First-principles data

| formula | case | functional | distance between the Cu-Cu neighbours that the load stretches most (at 0% strain) [Å] | largest void radius r_void to the nearest atomic center at ε = 0% [Å] |
|---|---|---|---|---|
| Σ5 (310)[001] symmetric tilt grain boundary in fcc Cu | pulled along its normal at 0 K with the lateral lattice held, 40-site bicrystal 3.6 Å across at its narrowest with boundaries 12 Å apart, 450 eV cutoff, strain counted from the clean bicrystal's length | r2SCAN | 2.89 | 2.0 |